Calculated properties

| formula | symmetry | case | method | result |
|---|---|---|---|---|
| MgYPt2 | - | (110) surface slab, thickness ≈ 7 Å, In substituted for the outermost Mg | HSE03+SOC | density of electronic states g(E) within roughly 0.2 eV on either side of the Fermi level 0.288 states/eV per atom |
| TaMoFe4 | P-3m1 | (10-10) surface, 4.0 Å film | PBEsol+DMFT | maximum PM-phase persistent d-shell moment 1.476 μ_B; maximum instantaneous local moment of a d shell 2.256 μ_B; QP mass enhancement 2.456 |